Simulation summary

crystal	symmetry	system	method	net magnetic moment μ [μB per atom]
FeIr2Ga	Fm-3m, cubic	6 GPa	v2-sregTM	1.1
Ti5Cu6Al	Immm, orthorhombic	+0.8% (010) biaxial strain	HSE06 hybrid DFT	0.4
β-NiC2O4	-	-	DFT-LDA	0.0
Y3MnAl3Pb2	P-62m	-	DFT-LDA	0.2